According to LAK, NiPd [R-3m] (lattice parameters set to NiFe values) has a theoretical band gap E<sub>g</sub> of 0.00 eV.
At the DFT (PBE) level, WHfS<sub>4</sub> [P3m1] shows a density of states N(E) averaged over approximately E<sub>F</sub> ± 0.2 eV of 0.266 states/eV per atom.